Relaxed structures from a DFT study of these cases:
- an O vacancy near the interface of amorphous SiO2 on amorphous InGaZnO4 (model 2)
- an O vacancy with added NH near the interface of amorphous SiO2 on amorphous InGaZnO4 (model 2)

They can include metastable forms and reference structures, such as a clean host or a free molecule. Learned potentials proposed many of the starting structures, and made any amorphous part.

A periodic cell (Ga20HIn20NO149Si35Zn20, charge +6), relaxed in HSE06:
246
Lattice="11 0 0 0 11 0 0 0 26.7144" pbc="T T T"
O 6.879 1.308 0.045
In 10.849 9.059 0.035
O 1.209 6.899 0.102
O 3.537 9.137 0.058
Zn 10.702 3.438 0.536
O 7.194 3.777 0.584
O 6.517 6.759 0.661
Zn 5.678 10.993 0.69
O 6.646 9.365 0.789
O 9.489 10.564 0.757
Zn 2.749 7.689 1.095
Ga 2.455 10.526 1.059
O 9.83 7.997 1.519
Zn 10.899 6.371 1.621
O 4.115 0.078 1.737
Zn 2.422 2.499 1.674
O 3.764 6.264 1.728
O 1.478 9.1 1.77
O 1.06 4.087 1.922
O 9.059 5.429 1.914
O 9.735 2.487 1.983
Zn 10.41 0.635 2.121
O 1.442 0.854 2.148
In 8.342 9.331 2.133
In 5.569 6.643 2.545
In 7.997 3.507 2.636
O 3.462 3.272 3.052
In 2.686 5.201 3.107
O 7.269 7.789 3.211
O 1.031 6.719 3.273
O 6.679 2.115 3.393
Ga 8.418 6.308 3.421
Ga 4.544 10.24 3.377
O 9.005 10.864 3.42
O 6.811 5.174 3.542
In 0.091 3.266 3.581
Ga 1.593 8.53 3.575
O 3.514 8.71 3.653
O 6.36 10.276 3.675
Zn 4.865 2.384 3.962
Zn 1.912 0.676 4.114
Ga 7.431 0.707 4.306
O 9.356 4.053 4.307
O 3.838 0.596 4.412
O 4.402 6.2 4.432
O 0.895 9.921 4.589
O 0.449 1.703 4.818
O 1.644 4.555 4.931
O 9.307 6.867 4.917
Zn 6.863 8.727 4.993
Zn 10.153 0.086 5.076
Ga 5.878 5.212 5.259
In 0.296 6.223 5.331
Ga 3.732 7.673 5.463
O 8.662 1.314 5.588
O 1.806 7.72 5.587
O 4.809 3.674 5.661
O 5.027 9.008 5.896
Ga 2.938 3.69 5.963
O 6.669 6.837 5.966
O 8.286 9.59 6.035
O 6.174 1.027 6.215
In 9.179 3.213 6.262
O 7.34 4.42 6.344
In 4.357 0.041 6.387
O 2.695 1.881 6.434
Ga 8.35 6.085 6.452
Ga 1.124 9.426 6.453
O 10.047 5.295 6.784
O 0.042 10.929 6.923
Ga 0.955 1.504 7.127
Zn 6.26 2.822 7.111
Zn 7.83 0.398 7.171
O 4.003 6.773 7.178
O 2.738 9.895 7.191
Zn 5.697 7.753 7.412
Ga 9.127 8.812 7.41
O 10.825 2.871 7.505
O 10.932 8.37 7.555
O 2.798 4.176 7.745
O 8.369 7.204 8.046
O 8.023 2.355 8.089
Zn 0.174 4.585 8.241
Zn 3.456 2.361 8.287
Ga 2.992 5.899 8.387
O 4.499 0.574 8.519
O 8.424 10.098 8.661
O 1.207 6.126 8.756
O 1.758 1.487 8.908
O 5.508 8.774 8.985
In 3.612 9.736 9.058
O 5.269 3.027 9.197
Ga 0.723 7.875 9.235
O 7.227 4.973 9.458
Ga 8.28 3.352 9.572
Ga 8.64 6.296 9.646
O 2.672 7.989 9.739
Zn 9.96 10.393 9.711
O 9.662 4.652 9.789
Ga 5.537 4.665 10.001
O 0.623 9.654 9.994
O 3.914 5.55 10.07
In 7.064 9.229 10.177
In 4.942 1.304 10.43
Ga 1.504 2.305 10.44
O 10.327 7.236 10.386
O 1.296 4.086 10.864
Zn 0.006 5.451 11.046
O 7.817 7.347 11.008
O 3.531 10.75 11.044
O 7.902 2.392 11.143
O 3.347 2.544 11.229
Ga 3.572 7.425 11.249
O 8.855 9.961 11.339
O 6.188 10.841 11.307
Ga 2.986 4.446 11.555
In 1.553 10.258 11.701
O 0.843 1.292 11.812
O 5.253 8.089 11.793
O 5.768 4.872 11.895
In 9.579 8.179 12.228
In 7.858 0.624 12.297
Zn 6.846 3.432 12.42
O 2.925 6.128 12.4
O 2.781 8.686 12.502
In 6.536 6.686 12.594
In 4.569 9.875 12.706
O 10.905 6.448 12.833
O 8.729 4.39 13.036
O 6.061 1.933 13.244
In 2.261 1.951 13.238
O 0.307 9.187 13.308
O 2.836 3.847 13.391
Zn 1.541 7.442 13.428
H 10.569 5.902 13.554
N 9.206 3.53 13.727
O 8.209 7.358 13.706
O 2.095 0.011 13.805
O 8.451 10.832 14.011
O 10.39 3.854 14.177
In 3.563 5.424 14.386
O 5.417 6.368 14.425
O 5.295 10.737 14.354
Si 0.963 10.104 14.556
Si 5.544 1.286 14.657
O 3.973 1.896 15.048
O 2.25 6.799 15.173
O 10.792 10.961 15.222
Si 8.402 7.555 15.339
Si 9.247 10.421 15.325
O 1.347 2.705 15.439
O 9.373 8.814 15.507
O 6.682 1.702 15.74
O 1.739 9.241 15.655
Si 10.758 3.171 15.751
Si 5.472 7.252 15.837
O 4.282 8.344 15.763
O 9.445 2.285 15.969
O 9.091 6.248 15.97
O 6.942 7.85 15.974
Si 2.936 2.658 16.075
Si 2.71 8.056 16.144
O 3.646 4.155 16.227
O 8.517 0.008 16.636
Si 8.073 1.546 16.604
O 10.76 4.421 16.728
O 5.069 6.189 16.97
Si 9.613 5.463 17.309
O 2.753 1.974 17.462
Si 4.623 4.74 17.501
O 5.903 3.824 17.704
O 2.568 7.768 17.688
O 8.363 4.685 17.933
O 7.828 2.143 18.057
O 10.293 6.442 18.353
O 0.512 0.9 18.45
Si 7.311 3.602 18.509
O 3.667 4.785 18.749
Si 1.821 1.833 18.791
O 1.303 3.272 19.28
Si 2.575 7.998 19.302
O 9.819 9.81 19.375
O 2.978 9.511 19.628
Si 10.727 0.132 19.674
O 2.853 1.148 19.802
O 1.133 7.555 19.832
Si 10.804 6.661 19.889
O 3.652 7.05 20.01
O 7.134 3.675 20.082
Si 3.749 5.469 20.238
O 9.761 1.194 20.442
O 0.039 5.197 20.551
Si 2.52 10.753 20.551
Si 1.172 4.05 20.706
O 9.727 7.528 20.705
Si 9.254 9.065 20.743
O 0.922 10.695 20.681
O 5.174 5.215 20.864
O 7.66 9.091 21.046
O 2.557 4.799 21.074
Si 6.391 4.317 21.371
O 0.9 2.898 21.807
Si 9.265 0.657 21.899
O 9.77 10.078 21.95
O 3.185 10.834 21.981
O 7.658 0.551 22.063
O 7.387 5.302 22.122
O 5.781 3.125 22.267
O 5.564 9.846 22.331
Si 7.154 10.003 22.306
O 9.917 1.612 23.023
Si 4.352 10.618 23.036
Si 0.381 2.286 23.196
O 8.692 7.314 23.342
O 9.567 4.922 23.419
Si 8.18 5.776 23.428
O 4.935 0.992 23.649
Si 5.27 2.561 23.663
O 7.742 9.65 23.797
O 1.271 1.177 24.011
O 3.879 3.264 24.191
O 3.701 9.763 24.233
O 0.457 3.466 24.295
O 0.835 5.995 24.394
Si 8.766 8.535 24.383
Si 10.697 4.856 24.524
O 6.41 2.867 24.786
O 7.369 5.515 24.773
O 10.212 9.029 24.837
O 3.075 7.26 24.983
O 5.498 8.232 25.342
Si 3.926 8.6 25.29
Si 1.961 6.227 25.513
Si 1.082 1.209 25.617
Si 3.384 3.398 25.705
O 8.097 7.984 25.813
O 2.676 4.819 25.963
O 10.105 4.864 26.068
O 10.641 1.764 26.152
O 2.284 2.244 26.265
O 1.356 10.754 26.283
Si 6.273 2.803 26.388
Zn 8.823 1.01 26.451
Si 6.621 8.104 26.467
In 8.136 5.568 26.628
O 4.663 3.041 26.697

A periodic cell (Ga20HIn20NO149Si35Zn20, charge +6), relaxed in HSE06:
246
Lattice="11 0 0 0 11 0 0 0 26.7144" pbc="T T T"
O 6.854 1.378 0.05
O 1.232 6.996 0.05
Zn 10.577 3.481 0.523
O 7.129 3.875 0.545
O 6.472 6.875 0.646
O 9.507 10.543 0.734
Zn 5.678 0.076 0.773
O 6.648 9.447 0.831
Zn 2.757 7.755 1.08
Ga 2.421 10.599 1.071
O 9.821 7.905 1.315
Zn 10.927 6.343 1.622
Zn 2.288 2.611 1.664
O 4.083 0.108 1.773
O 3.774 6.348 1.759
O 1.468 9.162 1.775
O 0.921 4.207 1.903
O 8.967 5.444 1.925
O 9.635 2.506 1.988
Zn 10.386 0.659 2.084
In 8.414 9.207 2.097
O 1.392 0.927 2.16
In 7.867 3.567 2.549
In 5.58 6.73 2.561
O 3.347 3.341 3.037
In 2.692 5.294 3.17
O 1.114 6.776 3.208
O 6.569 2.132 3.298
O 7.269 7.791 3.275
Ga 4.482 10.317 3.438
O 8.984 10.818 3.351
In 10.975 3.357 3.55
O 6.724 5.2 3.583
Ga 8.428 6.233 3.565
Ga 1.587 8.594 3.577
O 3.489 8.782 3.711
O 6.285 10.304 3.758
Zn 4.763 2.44 3.981
Ga 7.437 0.714 4.082
Zn 1.812 0.783 4.158
O 9.223 4.213 4.237
O 3.748 0.669 4.476
O 4.343 6.276 4.477
O 9.523 7.189 4.615
O 0.878 9.989 4.599
O 0.286 1.794 4.793
O 1.488 4.622 4.996
Zn 10.067 0.101 5.057
Zn 6.893 8.746 5.051
Ga 5.751 5.214 5.267
In 0.199 6.334 5.258
O 8.522 1.362 5.442
Ga 3.688 7.74 5.511
O 4.592 3.715 5.582
O 1.772 7.767 5.576
Ga 2.786 3.705 6.011
O 5.011 9.034 5.966
In 8.929 3.282 6.095
O 6.623 6.819 6.084
O 8.287 9.668 6.093
O 6.013 1.08 6.442
O 7.062 4.317 6.38
In 4.253 0.067 6.454
O 2.468 1.923 6.511
Ga 1.104 9.461 6.452
O 9.678 5.338 6.752
O 10.942 10.951 6.893
Zn 7.744 0.411 7.101
Ga 7.889 5.928 7.101
Ga 0.777 1.532 7.238
Zn 6.117 2.801 7.329
O 3.921 6.845 7.267
O 2.695 9.863 7.265
Zn 5.627 7.81 7.488
Ga 9.211 8.952 7.469
O 10.587 2.971 7.58
O 10.986 8.379 7.574
O 2.7 4.202 7.808
O 7.993 2.317 8.003
Zn 0.049 4.847 8.031
O 8.435 7.43 8.197
Zn 3.179 2.376 8.461
Ga 2.971 5.904 8.461
O 4.21 0.607 8.598
O 8.531 10.218 8.722
O 7.071 5.516 8.919
O 1.169 6.111 8.903
O 1.486 1.558 9.008
Ga 9.288 2.916 9.061
O 5.521 8.833 9.08
In 3.601 9.668 9.145
O 5.305 3.06 9.191
Ga 0.66 7.949 9.292
O 9.609 4.679 9.715
Ga 8.612 6.348 9.721
O 2.615 7.955 9.843
Ga 5.776 4.697 9.858
Zn 9.877 10.841 9.984
O 3.995 5.474 10.131
In 7.199 9.321 10.094
O 0.429 9.661 10.105
O 9.95 1.775 10.31
In 4.928 1.254 10.383
O 10.332 7.183 10.445
Ga 0.78 2.163 10.543
Zn 0.142 5.43 10.903
O 6.489 0.164 11.049
O 3.37 2.39 11.133
O 1.233 3.892 11.106
O 7.809 7.401 11.063
O 3.629 10.562 11.233
Ga 3.482 7.241 11.343
Ga 3.064 4.261 11.376
O 8.781 9.906 11.555
O 6.403 4.795 11.652
In 1.554 10.153 11.705
O 5.097 7.954 12.011
O 0.968 1.138 12.05
In 9.628 8.138 12.243
O 8.972 3.586 12.269
O 2.727 5.869 12.396
In 6.589 6.665 12.598
O 2.586 8.438 12.57
In 7.56 0.145 12.752
Zn 5.874 3.474 12.851
O 10.821 6.343 12.861
N 9.372 2.897 13.045
In 2.555 1.897 13.112
O 4.01 3.708 13.065
In 4.233 9.604 13.063
O 0.29 9.21 13.373
H 10.461 5.725 13.509
Zn 1.408 7.234 13.536
O 6.526 1.955 13.678
O 8.285 7.335 13.763
O 2.361 10.841 13.884
O 10.264 3.793 14.109
O 5.681 10.631 14.057
In 3.469 5.181 14.345
O 5.457 6.16 14.387
O 8.611 10.937 14.374
Si 1.093 10.036 14.576
Si 5.728 1.073 14.831
O 2.108 3.096 14.767
O 4.209 1.61 15.103
O 2.246 6.562 15.241
Si 8.405 7.583 15.384
O 0.015 10.918 15.376
Si 9.979 3.448 15.63
O 4.271 8.181 15.574
O 1.757 9.023 15.629
Si 9.477 10.399 15.581
Si 5.513 7.122 15.732
O 9.433 8.776 15.683
O 8.848 2.417 15.874
Si 3.176 2.635 15.892
O 6.892 7.922 15.853
O 8.934 6.243 16.125
Si 2.74 7.867 16.128
O 6.544 1.136 16.203
O 4.064 4.009 16.176
O 10.556 4.385 16.735
O 8.872 0.034 16.941
Si 7.995 1.364 16.877
O 5.266 6.154 16.981
O 2.465 2.062 17.157
Si 4.791 4.708 17.513
Si 9.541 5.524 17.459
O 2.732 7.698 17.69
O 6.01 3.784 17.936
O 8.406 4.686 18.185
O 7.897 2.083 18.281
O 0.444 0.9 18.359
O 10.359 6.485 18.393
Si 1.752 1.853 18.601
O 3.663 4.835 18.613
Si 7.402 3.548 18.743
O 1.285 3.258 19.229
Si 2.679 7.992 19.3
O 9.86 9.79 19.388
O 2.883 1.13 19.486
Si 10.753 0.134 19.631
O 3.095 9.507 19.591
O 1.209 7.61 19.8
Si 10.9 6.701 19.934
O 3.704 7.021 20.048
Si 3.809 5.426 20.141
O 7.312 3.577 20.319
O 9.812 1.208 20.406
Si 2.6 10.818 20.4
O 5.283 5.13 20.621
O 0.156 5.23 20.558
O 1.007 10.726 20.576
Si 1.237 4.022 20.667
O 9.825 7.55 20.769
Si 9.312 9.079 20.777
O 2.666 4.705 20.999
O 7.713 9.1 21.052
Si 6.391 4.314 21.431
O 3.283 0.03 21.816
O 0.943 2.902 21.789
Si 9.289 0.698 21.86
O 9.825 10.13 21.946
O 7.677 0.59 21.968
O 7.253 5.378 22.226
O 5.647 3.177 22.283
O 5.573 9.899 22.265
Si 7.163 10.056 22.263
O 9.907 1.676 22.979
Si 4.344 10.669 22.952
Si 0.373 2.336 23.18
O 8.61 7.399 23.336
O 9.526 5.024 23.416
Si 8.128 5.859 23.478
O 4.926 0.998 23.664
Si 5.194 2.579 23.682
O 7.744 9.765 23.766
O 1.24 1.233 24.023
O 3.623 9.762 24.071
O 3.793 3.252 24.203
O 0.409 3.529 24.26
O 0.832 6.045 24.367
Si 8.733 8.626 24.368
Si 10.67 4.929 24.51
O 6.351 2.923 24.771
O 7.36 5.6 24.842
O 10.2 9.082 24.781
O 3.103 7.296 24.929
Si 3.881 8.686 25.223
O 5.472 8.406 25.329
Si 1.969 6.293 25.476
Si 1.024 1.272 25.625
Si 3.334 3.444 25.722
O 8.048 8.117 25.793
O 2.667 4.885 25.958
O 10.572 1.812 26.141
O 10.091 4.941 26.057
O 2.205 2.325 26.288
O 1.319 10.826 26.291
Si 6.232 2.866 26.373
Zn 8.778 0.987 26.463
Si 6.579 8.225 26.462
O 4.619 3.073 26.694
In 8.14 5.71 26.682
In 10.892 9.059 26.676
O 3.453 9.228 26.694

A periodic cell (Ga20HIn20NO149Si35Zn20, charge +5, net moment 1 μB), relaxed in HSE06:
246
Lattice="11 0 0 0 11 0 0 0 26.7144" pbc="T T T"
O 6.912 1.327 0.065
O 1.227 6.914 0.109
O 3.563 9.134 0.088
In 10.871 9.089 0.054
Zn 10.736 3.464 0.546
O 7.228 3.793 0.568
Zn 5.728 0.012 0.734
O 6.544 6.771 0.673
O 6.697 9.383 0.788
O 9.528 10.591 0.789
Zn 2.762 7.693 1.123
Ga 2.49 10.535 1.077
O 9.849 8.021 1.527
Zn 10.923 6.404 1.648
Zn 2.447 2.517 1.687
O 3.8 6.276 1.734
O 4.152 0.084 1.751
O 1.5 9.114 1.784
O 1.09 4.107 1.924
O 9.089 5.45 1.914
O 9.757 2.503 1.975
Zn 10.451 0.654 2.172
O 1.484 0.867 2.15
In 8.371 9.361 2.172
In 8.027 3.525 2.644
In 5.601 6.671 2.562
O 3.505 3.299 3.036
In 2.727 5.223 3.126
O 7.31 7.803 3.228
O 1.067 6.741 3.286
O 6.711 2.133 3.389
Ga 8.458 6.314 3.441
Ga 4.594 10.253 3.4
O 9.042 10.891 3.448
O 6.847 5.194 3.546
In 0.122 3.305 3.59
Ga 1.633 8.55 3.595
O 3.556 8.723 3.646
O 6.416 10.298 3.661
Zn 4.9 2.419 3.974
Zn 1.97 0.699 4.126
O 9.389 4.093 4.306
O 3.893 0.618 4.418
Ga 7.443 0.747 4.364
O 4.447 6.234 4.434
O 0.956 9.949 4.599
O 0.497 1.725 4.786
O 1.682 4.586 4.939
O 9.352 6.892 4.928
Zn 6.918 8.759 5.015
Zn 10.196 0.116 5.088
Ga 5.921 5.247 5.272
In 0.339 6.252 5.373
Ga 3.78 7.707 5.471
O 8.726 1.367 5.591
O 4.843 3.713 5.64
O 1.852 7.75 5.594
O 5.07 9.052 5.883
Ga 2.978 3.723 5.984
O 6.706 6.88 5.981
O 8.332 9.633 6.056
O 6.246 1.06 6.171
In 9.228 3.261 6.285
O 7.382 4.466 6.342
In 4.414 0.091 6.411
O 2.764 1.912 6.421
Ga 8.385 6.136 6.48
Ga 1.183 9.461 6.478
O 10.074 5.329 6.814
O 0.093 10.963 6.903
Ga 1.023 1.528 7.122
Zn 6.292 2.875 7.124
Zn 7.904 0.466 7.195
O 4.048 6.802 7.168
O 2.802 9.935 7.209
Zn 5.727 7.802 7.429
Ga 9.187 8.876 7.441
O 10.916 2.92 7.47
O 10.985 8.408 7.571
O 2.829 4.216 7.753
O 8.102 2.402 8.073
O 8.423 7.262 8.061
Zn 3.53 2.411 8.325
Zn 0.188 4.607 8.298
Ga 3.016 5.949 8.38
O 4.619 0.627 8.531
O 1.229 6.162 8.739
O 8.492 10.166 8.682
O 1.832 1.432 8.847
O 5.385 3.13 9
O 5.556 8.84 8.983
In 3.661 9.819 9.099
Ga 0.746 7.897 9.272
O 7.229 5.066 9.435
Ga 8.192 3.399 9.582
Ga 8.664 6.338 9.667
O 2.696 8.04 9.728
O 9.633 4.642 9.828
Zn 9.991 10.48 9.805
Ga 5.538 4.703 9.961
O 0.621 9.655 10.046
O 3.937 5.627 10.052
In 7.111 9.293 10.184
In 5.165 1.424 10.409
Ga 1.631 2.312 10.354
O 10.349 7.219 10.423
O 3.483 2.708 10.843
O 1.274 4.06 10.872
O 7.49 2.361 11.002
O 7.82 7.402 11.015
O 3.565 10.833 11.027
Zn 10.944 5.385 11.137
Ga 3.544 7.423 11.253
O 6.21 10.833 11.347
O 8.863 10.042 11.381
Ga 3.001 4.417 11.504
O 0.759 1.308 11.609
In 1.61 10.327 11.7
O 5.216 8.079 11.796
O 5.755 4.864 11.864
In 9.546 8.207 12.237
In 7.841 0.702 12.395
O 2.862 6.092 12.376
O 2.755 8.711 12.505
Zn 6.815 3.468 12.574
In 6.493 6.677 12.58
In 4.591 9.915 12.655
O 10.815 6.385 12.881
O 6.044 1.891 13.295
N 9.273 2.889 13.295
O 2.805 3.688 13.306
O 8.61 3.967 13.325
O 0.238 9.143 13.305
In 1.446 2.166 13.36
Zn 1.48 7.442 13.389
H 10.43 5.896 13.618
O 8.158 7.336 13.694
O 1.832 0.157 13.763
O 10.568 3.146 13.99
O 8.333 10.691 14.048
In 3.438 5.32 14.348
O 5.306 6.286 14.4
O 5.237 10.685 14.372
Si 0.851 10.105 14.528
Si 5.482 1.233 14.692
O 2.176 6.768 15.126
O 3.994 1.85 15.151
Si 8.308 7.51 15.328
O 10.671 10.907 15.254
Si 9.135 10.346 15.375
O 1.326 2.612 15.558
O 9.293 8.744 15.571
O 1.714 9.256 15.573
Si 10.656 3.054 15.686
O 4.208 8.314 15.715
O 6.623 1.615 15.788
Si 5.369 7.197 15.787
O 6.835 7.805 15.926
O 9.326 2.247 16.043
O 8.963 6.199 15.965
Si 2.939 2.577 16.118
Si 2.638 8.04 16.074
O 3.566 4.126 16.242
O 10.684 4.407 16.523
Si 7.982 1.478 16.668
O 8.441 10.942 16.7
O 4.958 6.187 16.968
Si 9.576 5.398 17.239
O 2.796 1.935 17.535
Si 4.592 4.709 17.471
O 5.917 3.839 17.585
O 2.459 7.773 17.622
O 8.399 4.586 17.948
O 7.719 2.075 18.125
O 10.305 6.357 18.281
O 0.514 0.88 18.47
Si 7.26 3.579 18.483
Si 1.821 1.815 18.823
O 3.749 4.684 18.803
Si 2.514 7.981 19.231
O 1.288 3.262 19.277
O 9.786 9.803 19.362
O 2.929 9.492 19.576
Si 10.713 0.108 19.675
Si 10.763 6.622 19.826
O 1.086 7.531 19.798
O 2.81 1.133 19.882
O 3.611 7.029 19.901
O 6.998 3.748 20.036
Si 3.735 5.47 20.238
O 9.763 1.172 20.458
O 10.996 5.177 20.531
O 9.668 7.494 20.62
Si 2.487 10.698 20.555
Si 1.145 4.047 20.696
Si 9.225 9.038 20.718
O 0.89 10.633 20.687
O 5.114 5.31 20.995
O 7.636 9.076 21.048
O 2.516 4.823 21.058
Si 6.354 4.376 21.378
O 0.888 2.896 21.804
Si 9.276 0.624 21.913
O 9.753 10.033 21.941
O 3.157 10.703 21.985
O 7.668 0.534 22.083
O 7.418 5.311 22.103
O 5.787 3.158 22.269
Si 7.158 9.987 22.32
O 5.569 9.835 22.358
O 9.944 1.57 23.037
Si 4.342 10.605 23.037
Si 0.395 2.277 23.2
O 8.733 7.309 23.341
O 9.598 4.92 23.404
Si 8.21 5.772 23.416
O 4.891 1.019 23.578
Si 5.269 2.574 23.651
O 7.752 9.628 23.806
O 1.303 1.185 24.019
O 3.895 3.292 24.198
O 0.474 3.466 24.289
O 3.732 9.796 24.285
O 0.861 5.998 24.398
Si 8.794 8.529 24.389
Si 10.721 4.859 24.519
O 6.417 2.836 24.778
O 7.4 5.502 24.761
O 10.231 9.037 24.852
O 3.092 7.279 24.989
Si 3.95 8.61 25.319
O 5.522 8.236 25.361
Si 1.979 6.244 25.523
Si 1.117 1.222 25.627
Si 3.411 3.42 25.716
O 8.122 7.965 25.812
O 2.698 4.839 25.975
O 10.123 4.868 26.058
O 10.682 1.785 26.162
O 2.318 2.26 26.269
O 1.393 10.766 26.291
Si 6.301 2.814 26.385
Zn 8.866 1.06 26.52
Si 6.652 8.116 26.48
In 8.163 5.588 26.625
O 4.695 3.066 26.699

A periodic cell (Ga20HIn20NO149Si35Zn20, charge +5, net moment 1 μB), relaxed in HSE06:
246
Lattice="11 0 0 0 11 0 0 0 26.7144" pbc="T T T"
O 4.646 3.228 0.013
In 8.27 5.802 0.02
In 0.018 9.051 0.017
Zn 8.918 1.307 0.224
O 6.9 1.535 0.193
Zn 10.654 3.621 0.585
O 7.129 4.022 0.595
O 6.578 6.939 0.692
Zn 5.802 0.16 0.804
O 6.706 9.489 0.888
Ga 2.517 10.599 1.045
O 9.639 10.661 1.019
Zn 2.709 7.68 1.134
O 9.764 7.922 1.269
Zn 2.278 2.669 1.673
O 3.888 6.334 1.737
O 4.201 0.066 1.759
O 9.503 2.495 1.808
O 1.488 9.226 1.788
O 0.932 4.188 2.01
O 8.995 5.44 2.041
O 1.61 0.928 2.131
In 8.405 9.186 2.17
Zn 10.693 6.592 2.255
Zn 10.606 0.841 2.379
In 7.86 3.521 2.573
In 5.675 6.697 2.564
O 1.398 6.9 3.033
O 3.299 3.39 3.103
In 2.755 5.353 3.183
O 9.117 10.753 3.326
O 6.519 2.185 3.433
O 7.38 7.722 3.411
Ga 4.562 10.315 3.414
Ga 1.66 8.66 3.589
O 6.723 5.16 3.652
O 3.559 8.806 3.739
In 0.036 3.627 3.769
Ga 8.451 6.085 3.765
O 6.369 10.315 3.809
Zn 4.708 2.516 3.972
Zn 1.917 0.865 4.175
O 0.159 1.678 4.267
O 9.13 4.13 4.349
O 9.968 6.863 4.405
O 3.86 0.676 4.462
O 4.391 6.287 4.473
Ga 7.073 0.859 4.559
O 0.96 10.046 4.618
Zn 10.07 0.097 5.066
O 1.478 4.692 5.124
Zn 6.88 8.756 5.089
Ga 5.728 5.211 5.316
O 8.575 1.337 5.527
Ga 3.721 7.748 5.487
O 1.819 7.82 5.604
O 4.583 3.694 5.662
In 0.258 6.402 5.942
O 5.009 9.062 6.006
O 8.348 9.642 6.041
Ga 2.752 3.66 6.099
O 6.658 6.832 6.125
O 6.117 1.043 6.282
O 2.388 1.838 6.309
In 8.948 3.273 6.283
O 7.047 4.32 6.419
Ga 1.119 9.515 6.442
In 4.237 0.108 6.456
O 10.944 10.976 6.891
O 9.576 5.388 6.986
Zn 7.871 0.474 7.24
Zn 6.052 2.822 7.23
Ga 7.799 5.914 7.241
O 3.977 6.729 7.172
Ga 0.834 1.517 7.305
O 10.775 3.004 7.273
O 2.675 9.944 7.314
Zn 5.583 7.807 7.493
O 10.929 8.362 7.47
Ga 9.152 8.943 7.485
O 2.778 4.097 7.896
O 7.998 2.347 8.112
Zn 10.861 4.579 8.333
O 1.054 6.132 8.275
O 8.384 7.496 8.348
Ga 2.926 5.891 8.375
O 4.407 0.646 8.55
O 8.463 10.235 8.71
Zn 3.275 2.402 8.778
O 1.537 1.519 9.017
O 5.353 3.132 9.046
O 7.1 5.514 8.988
O 5.499 8.826 9.058
In 3.596 9.7 9.142
Ga 0.67 7.831 9.207
O 2.603 7.753 9.655
Ga 8.562 2.777 9.793
Ga 8.663 6.296 9.803
Ga 5.727 4.728 9.851
Zn 9.95 10.753 9.887
O 9.473 4.522 9.982
O 3.959 5.465 10.075
In 7.197 9.166 10.123
O 0.471 9.549 10.053
In 5.347 1.304 10.28
O 9.948 1.666 10.261
O 10.444 7.019 10.436
Ga 0.706 2.175 10.481
O 3.588 2.403 10.927
O 1.266 3.913 10.924
O 3.503 10.601 11.034
O 7.264 2.156 11.067
O 7.904 7.364 11.143
Zn 10.992 5.278 11.241
Ga 3.471 7.163 11.246
Ga 3.112 4.212 11.324
O 6.171 10.641 11.349
O 8.846 9.937 11.432
O 6.316 4.837 11.634
In 1.55 10.171 11.698
O 5.151 7.808 11.793
O 1.062 1.214 11.98
In 9.638 8.185 12.251
In 7.776 0.529 12.424
O 2.698 5.82 12.352
O 2.702 8.465 12.426
Zn 6.002 3.251 12.59
In 6.584 6.613 12.647
In 4.549 9.662 12.593
O 10.817 6.364 12.947
O 4.054 3.638 12.979
In 2.671 1.879 13.075
N 9.629 3.031 13.094
O 0.324 9.159 13.329
Zn 1.519 7.313 13.461
O 6.368 1.754 13.65
H 10.4 5.971 13.719
O 8.295 7.268 13.767
O 2.261 10.888 13.807
O 10.278 3.569 14.091
O 8.527 10.86 14.16
In 3.477 5.13 14.282
O 5.374 10.427 14.256
O 5.389 6.219 14.401
Si 1.08 10.061 14.544
O 2.117 3.187 14.698
Si 5.584 0.903 14.814
O 4.102 1.601 15.073
O 2.271 6.587 15.164
O 10.928 10.933 15.264
Si 8.392 7.571 15.377
Si 9.381 10.409 15.414
O 9.405 8.79 15.595
O 1.742 9.051 15.604
Si 9.885 3.328 15.658
O 8.666 2.409 15.834
Si 5.491 7.116 15.791
O 4.263 8.158 15.796
Si 3.126 2.662 15.856
O 6.894 7.887 15.876
O 8.982 6.252 16.123
Si 2.696 7.867 16.128
O 6.395 1.071 16.205
O 4.059 3.998 16.171
O 10.538 4.328 16.645
O 8.773 0.019 16.79
Si 7.839 1.305 16.853
O 5.365 6.078 17.009
O 2.354 2.117 17.107
Si 9.546 5.479 17.437
Si 4.804 4.66 17.508
O 2.517 7.642 17.684
O 5.989 3.702 17.961
O 8.41 4.588 18.095
O 0.394 0.921 18.341
O 7.845 2.007 18.278
O 10.38 6.38 18.412
Si 1.713 1.866 18.574
O 3.682 4.801 18.616
Si 7.393 3.497 18.741
O 1.267 3.265 19.237
Si 2.605 7.973 19.279
O 2.857 1.115 19.424
O 9.826 9.801 19.379
O 3.045 9.49 19.544
Si 10.727 0.141 19.619
O 1.167 7.599 19.88
Si 10.873 6.666 19.965
O 3.68 7.02 19.983
Si 3.823 5.432 20.125
O 7.351 3.654 20.314
O 9.807 1.216 20.414
Si 2.584 10.81 20.361
O 0.991 10.73 20.545
O 0.149 5.211 20.616
O 5.302 5.186 20.631
Si 1.251 4.016 20.685
O 9.756 7.533 20.725
Si 9.287 9.08 20.77
O 2.681 4.712 20.988
O 7.693 9.122 21.058
Si 6.445 4.411 21.442
O 3.271 0.013 21.78
O 0.991 2.879 21.793
Si 9.316 0.699 21.879
O 9.83 10.118 21.939
O 7.703 0.614 21.978
O 7.293 5.495 22.237
O 5.734 3.279 22.324
O 5.572 9.967 22.263
Si 7.162 10.09 22.272
Si 4.339 10.739 22.943
O 9.961 1.667 22.986
Si 0.415 2.347 23.199
O 9.552 5.052 23.4
O 8.741 7.462 23.398
Si 8.189 5.933 23.507
O 4.899 1.104 23.596
Si 5.231 2.668 23.703
O 7.737 9.784 23.764
O 1.299 1.279 24.055
O 3.677 9.861 24.119
O 3.849 3.376 24.223
O 0.442 3.572 24.236
O 0.864 6.091 24.288
Si 8.774 8.72 24.411
Si 10.709 4.972 24.49
O 6.377 2.948 24.821
O 3.187 7.344 24.789
O 7.443 5.675 24.885
O 10.19 9.271 24.891
Si 3.915 8.726 25.228
Si 2.003 6.415 25.379
O 5.511 8.465 25.373
Si 1.095 1.335 25.664
Si 3.366 3.57 25.738
O 8.08 8.191 25.813
O 2.662 5.003 25.943
O 10.143 4.997 26.036
O 10.686 1.911 26.212
O 2.278 2.414 26.291
O 1.394 10.874 26.29
Si 6.257 2.988 26.426
Si 6.625 8.281 26.494
O 1.285 7.213 26.596
O 3.453 9.182 26.71
